Task: estimate the MACE-MPA-0 (machine-learned potential) result for GaAl₂AsSb₂ (Imm2).
Answer: formation energy from the elements -0.23 eV atom⁻¹

Q: What does PET-OMat-S (machine-learned potential) give for GaAl (Pm)?
A: The formation energy from the elements is 0.04 eV atom⁻¹.

Task: estimate the PBE+D3(BJ) result for Bi4Se3Te3 (P2/m).
Answer: formation energy from the elements -0.30 eV atom⁻¹

Q: What does DFT-LDA give for HfZrPdPtSi₂ (Pmc2₁) (remark: doubtful: it includes the strain energy of another functional's geometry)?
A: The formation energy from the elements is -1.14 eV atom⁻¹.

Task: estimate the DFT-LDA result for CrSiTe3 (R-3) (remark: doubtful: it includes the strain energy of another functional's geometry).
Answer: formation energy from the elements -0.08 eV atom⁻¹

Q: What does vdW-DF-C09 give for a two-dimensional crystal of Hf₂ZrSe₆ (C2/m) (1L)?
A: The formation energy from the elements is -1.30 eV atom⁻¹.

Q: What does r2SCAN+D3(BJ) give for BeSiCTe (R3m) (remark: doubtful: it includes the strain energy of another functional's geometry)?
A: The formation energy from the elements is 0.59 eV atom⁻¹.

Q: What does DFT (PBEsol) give for LiNb2O5 (Pmmn)?
A: The formation energy from the elements is -2.54 eV atom⁻¹.